Simulation summary

- Fe2CrCSn [P4/mmm]: r2SCAN (remark: doubtful: it includes the strain energy of another functional's geometry) energy of formation 0.19 eV/atom
- Rb2HgO2 [I4/mmm], (110) surface, 8.7 Å film: HSE06 electron affinity 1.21 eV